{"compound": "near-interface oxygen vacancy in a-HfO2/a-In3GaZn2O8", "system": "0.5 angstroms inside the In3GaZn2O8 (amorphous) from interface 1", "method": "DFT-HSE06", "remark": "one site in one model; the glass itself may hold the carrier; a lower structure may be missing; this method missed its lab check", "defect level (+2/0) above EV of a-In3GaZn2O8 [eV]": 1.77}
{"compound": "an O vacancy near the interface of amorphous Al2O3 on amorphous In3GaZn2O8", "system": "2.6 Å into the amorphous In3GaZn2O8 from interface 1", "method": "DFT-HSE06", "remark": "one site in one model; a metastable level; the glass itself may hold the carrier; this method missed its lab check", "defect level (+1/0) above EV of a-In3GaZn2O8 [eV]": 2.02}